Calculated properties

* hexagonal lanthana (P3̄m1, trigonal), Vac_O–Zr_La complex, charge -2, spin 3/2, on the O site with 4 La at a mean 2.39 Å, about C3v symmetry, nucleus: Zr with 3 O at 2.06 Å, part of the defect, 3.42 Å from the atom with the most spin: HSE06 hybrid DFT (remark: hardly checked against measurements for such a metal; the isotropic part is numerically unsure by about 3 MHz; the isotropic part lacks core polarization) ⁹¹Zr hyperfine interaction tensor eigenvalue closest to zero 51.6 MHz, ⁹¹Zr hyperfine interaction tensor eigenvalue of second-largest magnitude 56.7 MHz, A(⁹¹Zr) principal value (largest in magnitude) 56.7 MHz
* monoclinic gallium(III) oxide, Zr_Ga–Fe_Ga complex, charge +1, spin 5/2, on the Ga site with 6 O at a mean 2.00 Å and the Ga site with 6 O at a mean 2.00 Å, about C1 symmetry, nucleus: Zr with 6 O at 2.01 to 2.17 Å, part of the defect, 3.13 Å from the atom with the most spin: HSE06 hybrid DFT (remark: hardly checked against measurements for such a metal; the isotropic part is numerically unsure by about 3 MHz; the isotropic part lacks core polarization) ⁹¹Zr hyperfine interaction tensor eigenvalue closest to zero -0.89 MHz, ⁹¹Zr hyperfine interaction tensor eigenvalue of second-largest magnitude -1.15 MHz, A(⁹¹Zr) principal value (largest in magnitude) -1.67 MHz
* HZO (HfZrO₄) (Pc, monoclinic), W_Hf–Al_Zr complex, polar orthorhombic phase, Hf and Zr in alternate (001) planes, charge +2, spin 1/2, about C1 symmetry, nucleus: Zr with 7 O at 2.06 to 2.30 Å, 3.64 Å from the atom with the most spin: HSE06 hybrid DFT (remark: the isotropic part is numerically unsure by about 3 MHz; the isotropic part lacks core polarization) ⁹¹Zr hyperfine interaction tensor eigenvalue closest to zero 3.42 MHz, ⁹¹Zr hyperfine interaction tensor eigenvalue of second-largest magnitude 4.01 MHz, A(⁹¹Zr) principal value (largest in magnitude) 4.30 MHz